Simulation summary

PBEsol on r²SCAN+rVV10 geometries gives a (110)-oriented SrTiO3/LaAlO3 perovskite superlattice (3 and 1 cation planes in turn, stress-free, space group Pmma, pseudocubic axes a ≤ b) (remark: not checked against measurements) an average Born effective charge of Sr along the a axis of 2.58 e, an average Sr Born charge Z* parallel to b of 2.58 e, an average dynamical effective charge of strontium in the c direction of 2.54 e, an average Born effective charge of La along the a axis of 4.35 e, an average La Born charge Z* parallel to b of 4.35 e and an average dynamical effective charge of lanthanum in the c direction of 4.29 e.